{"compound": "low-quartz SiO2(0001) with 9.7 geminal silanols per nm²", "system": "reaction O-H* + InMe3 → O-InMe2* + CH4 (first ligand exchange), lateral cell area of 1.44 nm²", "method": "transition-state theory on HSE06-D3(BJ)//r²SCAN+rVV10", "remark": "r2SCAN+rVV10 missed its lab check on barriers", "log10 of the number of barrier crossings per second per free site from the gas at 1 Torr, 100 °C": 2.4, "log10 of the number of barrier crossings per second per free site from the gas at 1 Torr, 200 °C": 1.9, "log10 of the number of barrier crossings per second per free site from the gas at 1 Torr, 300 °C": 1.6, "log10 of the number of barrier crossings per second per free site from the gas at 1 Torr, 400 °C": 1.4, "base-10 logarithm of the rate constant (s⁻¹) at 100 °C, with the adsorbed state as the initial state": 5.6, "base-10 logarithm of the rate constant (s⁻¹) at 200 °C, with the adsorbed state as the initial state": 7.1}